DFT results

We ran HSE06 on fcc Cr and found that its calculated band gap is 0.00 eV. Experimentally, Cr (bcc, Im-3m) has a band gap of 0 eV (a metal, no gap).
When Ni3Li [Pmm2] is calculated with WC, the total magnetic moment per atom is 0.32 μB per atom.